DFT results

Compound, Space group, Method, Ru quadrupolar coupling magnitude [MHz], Highest pure quadrupole resonance frequency of ruthenium [MHz]
TaRu₄Ga₃, I4/mmm, DFT-r2SCAN, 7.27, 2.12